Ti6NiC4 (Cmcm) by r2SCAN => absorption of a small sphere in water (400 to 700 nm) 13 μm²/μm³, absorption of a small sphere in water (700 to 1350 nm) 6.1 μm²/μm³
NiTiP (Pnma, no. 62) by r2SCAN => absorption of a small sphere in water (400 to 700 nm) 13 μm²/μm³, absorption of a small sphere in water (700 to 1350 nm) 4.5 μm²/μm³
BaRhZn (P-6m2) by r2SCAN => absorption of a small sphere in water (400 to 700 nm) 16 μm²/μm³, absorption of a small sphere in water (700 to 1350 nm) 5.4 μm²/μm³
Mg7Rh2In2 (Immm) by r2SCAN => absorption of a small sphere in water (400 to 700 nm) 16 μm²/μm³, absorption of a small sphere in water (700 to 1350 nm) 4.8 μm²/μm³
GaZn2Cu (Cmcm, no. 63) by r2SCAN => absorption of a small sphere in water (400 to 700 nm) 6.7 μm²/μm³, absorption of a small sphere in water (700 to 1350 nm) 3.4 μm²/μm³
AuMn4Ti5 (P4/mmm, no. 123) by r2SCAN => absorption of a small sphere in water (400 to 700 nm) 11 μm²/μm³, absorption of a small sphere in water (700 to 1350 nm) 5.0 μm²/μm³
Ag6Y5La (Cmmm, no. 65) by r2SCAN => absorption of a small sphere in water (400 to 700 nm) 30 μm²/μm³, absorption of a small sphere in water (700 to 1350 nm) 7.7 μm²/μm³
GaZnAu6Ba2 (R-3m, no. 166) by r2SCAN => absorption of a small sphere in water (400 to 700 nm) 26 μm²/μm³, absorption of a small sphere in water (700 to 1350 nm) 6.0 μm²/μm³
Sc6Rh5Ag (Immm) by r2SCAN => absorption of a small sphere in water (400 to 700 nm) 23 μm²/μm³, absorption of a small sphere in water (700 to 1350 nm) 6.6 μm²/μm³
Al4ZnBa2Si3 (P-4m2, no. 115) by r2SCAN => absorption of a small sphere in water (400 to 700 nm) 13 μm²/μm³, absorption of a small sphere in water (700 to 1350 nm) 4.5 μm²/μm³
Au6AgCu5 (Immm, no. 71) by r2SCAN => absorption of a small sphere in water (400 to 700 nm) 30 μm²/μm³, absorption of a small sphere in water (700 to 1350 nm) 1.3 μm²/μm³
Pd2YCa (Fm-3m, no. 225) by r2SCAN => absorption of a small sphere in water (400 to 700 nm) 35 μm²/μm³, absorption of a small sphere in water (700 to 1350 nm) 5.3 μm²/μm³
Sc3Pt2Sn3 (P-62m) by r2SCAN => absorption of a small sphere in water (400 to 700 nm) 15 μm²/μm³, absorption of a small sphere in water (700 to 1350 nm) 4.5 μm²/μm³
Co2TeSe3 (C2/m, no. 12) by r²SCAN+rVV10 => absorption of a small sphere in water (400 to 700 nm) 17 μm²/μm³, absorption of a small sphere in water (700 to 1350 nm) 6.6 μm²/μm³
Ag6SiO8Se (I41/amd, no. 141) by r2SCAN => absorption of a small sphere in water (400 to 700 nm) 4.9 μm²/μm³, absorption of a small sphere in water (700 to 1350 nm) 1.3 μm²/μm³
MgIn3Ga4 (C2/m) by r2SCAN => absorption of a small sphere in water (400 to 700 nm) 4.7 μm²/μm³, absorption of a small sphere in water (700 to 1350 nm) 1.4 μm²/μm³
CaAg8Zn2 (C2/m) by r2SCAN => absorption of a small sphere in water (400 to 700 nm) 19 μm²/μm³, absorption of a small sphere in water (700 to 1350 nm) 3.0 μm²/μm³
rock-salt cadmium telluride by r²SCAN+rVV10 => absorption of a small sphere in water (400 to 700 nm) 4.6 μm²/μm³, absorption of a small sphere in water (700 to 1350 nm) 1.1 μm²/μm³
Mg3Bi (P63/mmc) by r2SCAN => absorption of a small sphere in water (400 to 700 nm) 11 μm²/μm³, absorption of a small sphere in water (700 to 1350 nm) 2.7 μm²/μm³
Pd3NiLa2As4 (P-4m2, no. 115) by r2SCAN => absorption of a small sphere in water (400 to 700 nm) 18 μm²/μm³, absorption of a small sphere in water (700 to 1350 nm) 8.3 μm²/μm³
Zn2IrSc3 (Cmmm, no. 65) by r2SCAN => absorption of a small sphere in water (400 to 700 nm) 18 μm²/μm³, absorption of a small sphere in water (700 to 1350 nm) 6.7 μm²/μm³
Fe2CrV6 (P-3m1, no. 164) by r2SCAN => absorption of a small sphere in water (400 to 700 nm) 10 μm²/μm³, absorption of a small sphere in water (700 to 1350 nm) 3.7 μm²/μm³
Cu5Pd6Ti (Cmmm, no. 65) by r2SCAN => absorption of a small sphere in water (400 to 700 nm) 13 μm²/μm³, absorption of a small sphere in water (700 to 1350 nm) 3.6 μm²/μm³
AuTi4SiC2 (P-6m2, no. 187) by r2SCAN => absorption of a small sphere in water (400 to 700 nm) 15 μm²/μm³, absorption of a small sphere in water (700 to 1350 nm) 5.1 μm²/μm³